{"formula": "BaCu2Al5", "sg": "Immm", "xc": "r²SCAN", "volume [Å³/atom]": 18.7}
{"formula": "Cu15Zn4In", "sg": "P4/mmm", "xc": "r²SCAN", "colour CIELAB (L*)": 87, "colour CIELAB (a*)": 6, "colour CIELAB (b*)": 20, "colour CIELAB (C*)": 21}
{"formula": "C14H11F2N3S", "sg": "P-1", "xc": "r2SCAN+rVV10", "distance to the next valence band [eV]": 0.03}
{"formula": "Na3VO2S2", "sg": "Pbca", "xc": "r²SCAN", "calculated band gap [eV]": 2.60}
{"formula": "TlLaSnBr6", "sg": "P-31c", "xc": "r2SCAN+rVV10", "distance to the next valence band [eV]": 0.29}
{"formula": "Rh5Te8", "sg": "P-3m1", "xc": "r²SCAN", "wavelength (dip in reflectance) [nm]": 520, "reflectance (dip in reflectance) [%]": 48}
{"formula": "Y6Te3Se2", "sg": "R-3m", "xc": "r2SCAN+rVV10", "mean Bader charge (Y) [e]": 1.37, "mean Bader charge (Te) [e]": -1.57, "mean Bader charge (Se) [e]": -1.75}
{"formula": "CuMg2TeO6", "sg": "P1", "xc": "r²SCAN", "sizes of spin moments (with spin-orbit coupling, Cu) [μB]": 0.69}
{"formula": "La2MgCrO6", "sg": "P-1", "xc": "HSE06", "sizes of the largest moments within atomic spheres (Cr) [μB]": 1.66}
{"formula": "Ni7Rh2Cu2", "sg": "P-1", "xc": "r²SCAN", "magnetisation [T]": 0.64, "spin polarisation at Fermi level [%]": -67}
{"formula": "Hf3IrPd2Al3", "sg": "P-62m", "xc": "r²SCAN", "electrons per atom (filled shells, Hf 5d)": 2.9, "band centre from the Fermi level (filled shells, Hf 5d) [eV]": -2.54, "electrons per atom (filled shells, Ir 5d)": 8.1, "band centre from the Fermi level (filled shells, Ir 5d) [eV]": -3.36, "electrons per atom (filled shells, Pd 4d)": 9.1, "band centre from the Fermi level (filled shells, Pd 4d) [eV]": -4.20}
{"formula": "Pd3AuB", "sg": "C2/m", "xc": "r²SCAN", "volume [Å³/atom]": 14.3}
{"formula": "Tl3Mn2ScSe6", "sg": "C2/m", "xc": "r²SCAN", "states at Fermi level with spin-orbit coupling [per eV per atom]": 0.38}
{"formula": "K2SeCl4", "sg": "I4/mmm", "xc": "r2SCAN+rVV10", "mean Bader basin volume (K) [Å³]": 20.6, "mean Bader basin volume (Se) [Å³]": 27.9, "mean Bader basin volume (Cl) [Å³]": 31.9}
{"formula": "CeCl2F", "sg": "C2/c", "xc": "r2SCAN+U", "energy above hull [meV/atom]": 10, "density [g/cm³]": 4.06}
{"formula": "CrW3(PO4)6", "sg": "P1", "xc": "r2SCAN+U shifted to the HSE06 gap", "calculated onset above band gap [eV]": 0.15, "onset of direct absorption at 10 per μm [eV]": 3.92, "direct absorption at 589 nm [per μm]": 3.9, "efficiency of an ideal solar cell 0.5 μm thick by direct absorption [%]": 21.3}
{"formula": "Sr3AuI3", "sg": "P21/m", "xc": "r2SCAN+rVV10", "states at the Fermi level per eV per atom of its element (Sr 4d)": 0.18, "states at the Fermi level per eV per atom of its element (Au 5d)": 0.006, "states at the Fermi level per eV per atom of its element (I 5p)": 0.016}
{"formula": "Nb6AlSn", "sg": "Pm-3", "xc": "r²SCAN", "plasma frequency [eV]": 3.74, "rms Fermi velocity [×10⁵ m/s]": 2.68, "resistivity times mean free path [×10⁻¹⁶ Ω m²]": 11.0, "spin polarisation of current [%]": -3}
{"formula": "Sc2RhGa2", "sg": "P4/mbm", "xc": "r²SCAN", "nearest neighbours (Ga–Ga) [Å]": 2.51, "nearest neighbours (Rh–Ga) [Å]": 2.62, "nearest neighbours (Sc–Ga) [Å]": 2.69}
{"formula": "Zr2MnB2", "sg": "P4/mbm", "xc": "r²SCAN", "hydrostatic bulk modulus [GPa]": 90.3}
{"formula": "Ni2InO4", "sg": "Fd-3m", "xc": "HSE06", "calculated gap of one spin [eV]": 3.83}
{"formula": "MgPd6Si4", "sg": "P-6m2", "xc": "r²SCAN", "colour CIELAB (L*)": 75, "colour CIELAB (a*)": 3, "colour CIELAB (b*)": -3, "colour CIELAB (C*)": 4}
{"formula": "W2Ir5Pt", "sg": "Amm2", "xc": "r²SCAN", "absorption of a small sphere in water (400 to 700 nm) [μm²/μm³]": 6.5, "absorption of a small sphere in water (700 to 1350 nm) [μm²/μm³]": 3.7}
{"formula": "TaV3Ga2C2", "sg": "P3m1", "xc": "r²SCAN", "net moment [μB/atom]": 0.03}